Calculated properties

the reaction Co(iPr-amd)2(g) + SiH3N(CH3)2(g) → CoSi(s) + CH3NCH2(g) + 4 CH3CCH(g) + 2 CH3CN(g) + 8 H2(g) + N2(g), iPr-amd: N,N'-diisopropylacetamidinate | ωB97M-V with measured sublimation enthalpies and rev-vdW-DF2's formation energy of the solid (remark: this method missed its lab check) | ΔH_rxn(298 K): 11.15 eV
centrosymmetric orthorhombic (Pbcn) Hf₀.₅Zr₀.₅O₂ with Y dopants on 6.25% and Ta dopants on 6.25% of the metal sites, epitaxial constraint: polar phase (001), biaxial strain 0%, orientation of lowest energy for this phase, 1 SQS, Hf₁₄Zr₁₄Y₂Ta₂O₆₄ | PBEsol (remark: not checked against measurements) | energy above the polar Pca2_1 film: 90.6 meV per formula unit
W [Pm-3n], dissolved Pd | PBEsol on r2SCAN geometries (remark: the same calculation in r2SCAN missed its lab check) | activation energy for interstitial diffusion at equilibrium, referenced to the most stable site: 7.29 eV
amorphous oxide of In and Ga in the atomic ratio 3:1, O atom (neighbours In at 2.15 Å (which has 5 O), In at 2.20 Å (4 O), In at 2.22 Å (6 O), In at 2.40 Å (6 O); 3.27 Å from the defect) at an O vacancy holding one H (charge 0; as H on metal; the missing O was bonded to 2 In and 1 Ga; nearest metals In at 2.0 Å, Ga at 2.2 Å, Ga at 2.9 Å, In at 3.3 Å and In at 3.6 Å) | r2SCAN (remark: not checked against measurements; a learned potential made the glass; it may ionize in a larger cell; this form is never the stable one in HSE06) | A_iso(¹⁷O): -102 MHz | ¹⁷O hyperfine tensor eigenvalue closest to zero: -93.0 MHz | intermediate-magnitude principal value of the ¹⁷O hyperfine tensor: -94.0 MHz | principal value of A(¹⁷O) with the largest magnitude: -120 MHz
diamond cubic Si [Fd3̄m, No. 227], Te-Pt pair (Te_Si–Pt_Si), N↑ − N↓ equivalent to 0 μB at q = +2 and 1 μB at q = +1 | HISS (remark: this method missed its lab check) | transition level ε(+/2+) measured from the VBM: 0.35 eV | transition level ε(+/2+) measured down from the CBM: 1.07 eV
amorphous oxide of In and Zn in the atomic ratio 1:2, O atom (bonded to 4 Zn at 1.90 to 2.10 Å), no defects, quench #5 | HSE06 on r2SCAN geometries (remark: such values missed their lab check; a learned potential made the glass) | ¹⁷O quadrupole coupling constant (C_Q): 1.86 MHz
HN(CH3)2 adsorbed on Al/Cu-terminated η2-CuAl(001) (axes b < c < a) | RPBE//rev-vdW-DF2 (remark: the same calculation in rev-vdW-DF2 missed its lab check on binding energies) | Gibbs adsorption energy within the harmonic approximation at 200 °C and 10 Pa: 0.63 eV | Gibbs adsorption energy within the harmonic approximation at 300 °C and 10 Pa: 0.88 eV | Gibbs adsorption energy within the harmonic approximation at 400 °C and 10 Pa: 1.13 eV
AlSb [F4̄3m, No. 216], interstitial H atom (Hᵢ), net charge +1 e | PBEsol (partly with r2SCAN force constants) + T-matrix (remark: not checked against measurements; the defect's scattering is probably a little low; a charged defect's resonance can depend on the cell's size; rough, as an atom is too loosely held to be harmonic) | frequency of the lowest phonon-scattering resonance, sharp or broad, determined from scattering phase shifts: 1.3 THz
cubic Sc2O3 [Ia-3], N on O's site next to Zr on Sc's site, in its lowest form at each charge | DD-r2SCAN (remark: the supercell may bias an open shell's anisotropy; not checked against measurements) | minimum dE_f/dε over defect orientations for biaxial tensile strain in the (001) plane, q = +1, EF at the VBM: -73 meV/% | upper bound over defect orientations of the formation energy change per unit tensile biaxial strain in the (001) plane, charge +1, Fermi level at VBM: -36 meV/% | rate of change of the formation energy with uniaxial-stress tensile strain along [110], q = +1, Fermi energy at the valence band edge, lowest value over orientations: -37 meV/% | upper limit over orientations of the formation energy vs. tensile strain slope, uniaxial stress along [110], charge +1, Fermi energy at the valence band edge: -13 meV/%
hydroxylated anatase TiO₂(001) surface (4.7 terminal OH/nm²), N atom (bonded to 3 Si, and to Ti of the surface) of intact adsorbed trisilylamine, coverage 0.78 × 10¹⁴ cm⁻² | PBEsol ΔSCF on r2SCAN+rVV10 geometries (remark: not checked against measurements; the real surface's full reconstruction is left out) | N 1s binding energy shift relative to N bonded to 3 Si in gas-phase SiH₃(NSi₂H₆): -0.82 eV
Rh(acac)(CO)₂ on B-covered Rh(211) at 11.2 B per nm², 1.78 nm² cell, acac: acetylacetonate | optB88-vdW//rev-vdW-DF2 (remark: the same calculation in rev-vdW-DF2 missed its lab check on clean surfaces; the surface itself rearranges; an adsorbed state may be short-lived; it binds differently on the clean surface) | adsorption energy relative to that on the clean surface (positive = destabilized): 0.71 eV
pre-reaction complex of the gas-phase protolysis TaCl₅ + CH₃SH → Ta(CH₃S)Cl₄ + HCl, spin multiplicity 1 | ωB97X-D3(BJ) | Ta–Cl distance (bond broken in the reaction): 2.33 Å | Mayer bond order of the reaction's scissile Ta–Cl bond: 1.10 | H–S distance (bond broken in the reaction): 1.34 Å | Mayer bond order of the reaction's scissile H–S bond: 0.94 | distance between the Ta and S atoms that become bonded in the reaction: 2.70 Å | tantalum-sulfur bond order from Mayer analysis for the bond that the reaction forms: 0.51
O vacancy with added S near the amorphous HfO₂/amorphous In₂O₃ interface, 2.4 Å into the a-In₂O₃ from interface 1 | r2SCAN (remark: one site in one model; a metastable level in HSE06; the glass itself may hold the carrier; includes a wider rearrangement of the stack; its depth differs with its charge; the same calculation in HSE06 missed its lab check) | thermodynamic transition level ε(+1/0) relative to the valence band maximum of amorphous In₂O₃: 0.37 eV
clean InP(001) with the (2×4) mixed-dimer reconstruction, neutral O atom on P's site, A = 2.77 nm² per surface cell | r2SCAN+rVV10 (remark: this method missed its lab check; includes a rearrangement of the surface) | ΔE_seg(7→1), negative = favourable: -0.55 eV
HfZrO4 [Pc], Si on Hf's site next to Ta on Hf's site, polar orthorhombic phase, Hf and Zr in alternate (001) planes, charge 0, spin 1/2, about C1 symmetry, nucleus: Zr with 7 O at 2.06 to 2.26 Å, 3.35 Å from the atom with the most spin | HSE06 (remark: hardly checked against measurements for such a metal; this charge is never the stable one; the isotropic part is numerically unsure by about 3 MHz; the isotropic part lacks core polarization) | ⁹¹Zr principal hyperfine coupling constant of smallest magnitude: -6.86 MHz | ⁹¹Zr principal hyperfine coupling constant of intermediate magnitude: -8.31 MHz | ⁹¹Zr hyperfine interaction tensor eigenvalue of greatest magnitude: -9.89 MHz
amorphous 2:1:2 indium-gallium-zinc oxide, Ga atom (bonded to 4 O; 3.42 Å from the defect) at an O vacancy (charge +2; the missing O was bonded to 2 In and 1 Zn; nearest metals In at 2.3 Å, Zn at 2.6 Å, Zn at 2.8 Å, In at 2.9 Å and Zn at 3.2 Å) | r2SCAN (remark: not checked against measurements; a learned potential made the glass; without the cell's charged background, about 0.2 eV higher per unit of positive charge; with the core hole its sign may differ) | initial-state Ga 1s binding energy relative to the average for gallium in the defect-free film: 0.14 eV | initial-state Ga 1s core-level binding energy shift relative to the same atom in the defect-free structure: 0.05 eV
Ru6 cluster adsorbed on monolayer MoTe₂, most stable cluster geometry obtained, surface reaction not included | PBEsol (remark: the same calculation in r2SCAN+rVV10 missed its lab check; an atom lies within the surface; includes the cost of raising sunken adatoms to the surface; rests on an intact structure that is metastable against reacting with the surface; its magnetic state differs between methods) | cluster binding energy per atom vs. separated adatoms on the surface (positive = bound): -0.02 eV | energy to remove one atom from the cluster as an isolated adatom: 0.37 eV
luzonite Ga3AlAs4 [P-43m], Sn on As's site, an ordered alloy, with the pure elements as reservoirs | rev-vdW-DF2 with HSE06 band edges (remark: not checked against measurements) | formation energy with the Fermi level at midgap: 1.73 eV | favored charge state for the Fermi level at the gap center: -1 e
a Si dangling bond (backed by three O) near the interface of SiO2 on Si0.75Ge0.25(110) strained to Si, 4.3 Å into the amorphous SiO2 from interface 2, total charge 0, reaction: Si-H + HCl → Si-Cl + H2 | r2SCAN+rVV10 (remark: one path at one site in one model; not checked against measurements) | activation energy for the reverse reaction, Ea,r: 2.50 eV
amorphous 2:3:1 indium-gallium-zinc oxide, O atom (neighbours In at 2.05 Å (which has 5 O), In at 2.08 Å (6 O), In at 2.13 Å (6 O)), quenched sample no. 5, free of defects, convolved with a 1 eV broadening function, energies calibrated on the observed peak of ZnO | r2SCAN with half a core hole (remark: such values missed their lab check; a learned potential made the glass) | O K-edge onset energy (σ = 0.25 Mb): 531.10 eV | spectral centroid Ec of the oxygen K-edge absorption in the range 528 to 548 eV: 538.48 eV | O K-edge XAS peak position (1st of 2 peaks): 532.7 eV | E_peak (O K-edge XAS, 2nd of 2 peaks): 537.2 eV
phosphorus vacancy near the heterointerface of pseudomorphic In₀.₅Ga₀.₅As grown on InP(001), InP side of interface 1, depth 5.2 Å, 4 In first neighbours | HISS (remark: one site in one model; a metastable level in HSE06; the same calculation in HSE06 missed its lab check) | (+3/+2) charge transition level above the VBM of In₀.₅Ga₀.₅As: 0.10 eV | (0/-1) charge transition level above the VBM of In₀.₅Ga₀.₅As: 0.75 eV
amorphous In-Ga-Zn oxide (In:Ga:Zn = 4:1:1), Ga atom (bonded to 4 O at 1.82 to 1.89 Å), defect-free, quenched sample 6 | HSE06 on r2SCAN geometries (remark: such values missed their lab check; a learned potential made the glass) | C_Q(⁷¹Ga): -12.3 MHz
the aqueous cleavage of the Si-N bond of Si(NHSiH3)2(NH2)-NH2 (a cluster model of silicon nitride) by H3PO4, 3 further explicit waters, etchant at 1 mol/L, associative path | r2SCAN-D4/SMD//B3LYP-D4 (remark: this method missed its lab check) | Gibbs free energy at 25 °C of adduct intermediate Int1 referenced to the infinitely separated reactants: -40.4 kJ mol⁻¹ | G_rel of the 2nd TS (2 H transfers, T = 25 °C, zero at isolated reactants): -43.3 kJ mol⁻¹ | ΔG of the second intermediate vs. separated reactants (adduct, 25 °C): -55.3 kJ mol⁻¹ | free energy of the third transition state (Si-N bond breaking) with respect to the isolated reactants at 25 °C: -37.9 kJ mol⁻¹
*Co(CH₂CHCH₂)(CO)₃ decomposition to *Co(CH₂CHCH₂)(CO)₂ + *CO over the Si-terminated (111) facet of CoSi₂ already covered by 6.1 Co adatoms per nm², in-plane cell area 1.49 nm² | RPBE//rev-vdW-DF2 (remark: a bond is so stretched that an adsorbate may be little more than its pieces; the barrier may be far too high, as the path may not begin at the reactant's lowest pose) | intrinsic activation energy of the surface step, from the adsorbed reactant: 0.62 eV
α-Ga2O3 [R-3c], Be on Ga's site | r2SCAN with HSE06 band edges (remark: a further charge may be stable; this method missed its lab check) | lowest stable charge state: -1 e
bare monoclinic ZrO2(001), etch step *OH + *OH → *O + H2O(g) (H2O forming from OH and a neighbouring OH; once the site has reacted with 2 HCl), 1.07 nm² cell | transition-state theory on rev-vdW-DF2//r2SCAN+rVV10 (remark: not checked against measurements; the initial surface may have a lower form; the products lie above the transition state; the surface is metastable, as it has a lower form) | common logarithm of the barrier-crossing rate coefficient in s⁻¹ at 25 °C: -5.7 | common logarithm of the barrier-crossing rate coefficient in s⁻¹ at 250 °C: 2.3 | common logarithm of the barrier-crossing rate coefficient in s⁻¹ at 600 °C: 6.6
interstitial H near the interface of amorphous HfO2 on amorphous SiO2, 0.1 Å into the amorphous HfO2 from interface 1, bonded to 1 O at charge +1, bonded to 1 Si at charge -1 | r2SCAN (remark: one site in one model; includes a wider rearrangement of the stack; not converged with the cell's size; the same calculation in HSE06 missed its lab check) | thermodynamic transition level ε(+1/-1) relative to the valence band maximum of amorphous HfO₂: 2.68 eV
aminated monoclinic HfO2(001), with 3.8 bridging NH2 and 3.8 bridging OH per nm², then modified (added HCl: 5.7 per nm²), recoil ejection of NH4 from the surface, kick along the outward normal to the group NH4 as a whole, which has no covalent bonds to the surface and whose N lies 0.54 Å below the highest atom, 1.06 nm² cell at 0 K, one trajectory after a recoil of 1.122 eV, the departing fragment being the kicked atoms with any ligands that hung on them, less any that have broken away | r2SCAN molecular dynamics (remark: may be off, as the trajectory didn't conserve energy well) | sphere-integrated spin magnetization of the escaping fragment at 14.8 fs: 0.00 Bohr magnetons | sphere-integrated spin magnetization of the escaping fragment at 31.3 fs: 0.00 Bohr magnetons | sphere-integrated spin magnetization of the escaping fragment at 50.8 fs: 0.00 Bohr magnetons | sphere-integrated spin magnetization of the escaping fragment at 74.8 fs: 0.00 Bohr magnetons | sphere-integrated spin magnetization of the escaping fragment at 104.8 fs: 0.00 Bohr magnetons | sphere-integrated spin magnetization of the escaping fragment at 136.3 fs: 0.00 Bohr magnetons
SiO₂(101) (α-cristobalite, 4.9 single silanols/nm²), reaction O-SiCl3* + H2 → O-SiHCl2* + HCl (co-reactant's ligand exchange; following O-H* + SiCl4 → O-SiCl3* + HCl; the grafted Si is bonded to one O of the surface), in-plane supercell area of 1.63 nm² | transition-state theory on HSE06-D3(BJ)//r2SCAN+rVV10 (remark: r2SCAN+rVV10 missed its lab check on barriers) | log10 of the barrier-crossing rate in s⁻¹ per vacant site from the gas phase at 100 °C and 1 Torr: -25.4 | log10 of the barrier-crossing rate in s⁻¹ per vacant site from the gas phase at 200 °C and 1 Torr: -19.2 | log10 of the barrier-crossing rate in s⁻¹ per vacant site from the gas phase at 300 °C and 1 Torr: -15.1 | log10 of the barrier-crossing rate in s⁻¹ per vacant site from the gas phase at 400 °C and 1 Torr: -12.2
pristine Ta(110), ordered monolayer of the sulfonic acid C6H6O3S (R-SO3H → RSO3* + ½ H2, R = phenyl), 3.72 × 10¹⁴ molecules/cm², 2 per cell | optB88-vdW on rev-vdW-DF2 geometries (remark: this kind of calculation missed its lab check; such changes were mostly too negative; noisy by about 0.05 eV; a ring has leant over, and binds through its carbons) | work function difference (coated minus uncoated): -0.03 eV
gaseous MnCp(CO)2(PH3), name: dicarbonyl(cyclopentadienyl)(phosphine)manganese | binary-encounter-Bethe (BEB) theory on G0W0 levels//ωB97X-D3(BJ) (remark: not checked against measurements) | total ionisation cross section σ_ion for 50 eV electrons: 25.3 Å² | total ionisation cross section σ_ion for 70 eV electrons: 27.1 Å² | total ionisation cross section σ_ion for 100 eV electrons: 26.9 Å² | total ionisation cross section σ_ion for 200 eV electrons: 22.1 Å² | total ionisation cross section σ_ion for 500 eV electrons: 13.4 Å² | total ionisation cross section σ_ion for 1000 eV electrons: 8.22 Å²
reaction Ru(acac)2(CO)2* + O* → Ru(acac)(CO)2* + CH3C(O)2CHC(CH3)O* on Ru(0001) precovered with 7.5 O per nm², 1.59 nm² cell, acac: acetylacetonate | harmonic transition-state theory on r2SCAN+rVV10//rev-vdW-DF2 (remark: the same calculation in rev-vdW-DF2 missed its lab check on clean surfaces' barriers; the barrier may be too low, as DFT didn't follow the whole path; DFT didn't follow the whole path; may be too fast, as any rise to the separated fragments isn't counted) | log10 of the site-normalized forward rate constant in s⁻¹ at unit coverages, 200 °C: -12.1 | log10 of the site-normalized forward rate constant in s⁻¹ at unit coverages, 300 °C: -7.7 | log10 of the site-normalized forward rate constant in s⁻¹ at unit coverages, 400 °C: -4.6